We ran DFT-r2SCAN on a beryllium–oxygen defect pair (Be_B–O_N) in h-boron nitride (at the measured lattice, charge 0, atom: Be with 2 N at 1.53 Å and 1 O at 1.58 Å, part of the defect) and found that its ground-state Bader charge of Be is 1.67 e.
When a boron–boron defect pair (B_Be–B_Be) in alpha-beryllium oxide (charge state 0) is calculated with DFT-r2SCAN, the Bader effective charge of an individual Be atom at a distance of 4.0 Å from the defect center is 1.72 e and the Bader effective charge of an individual Be atom at a distance of 4.5 Å from the defect center is 1.72 e.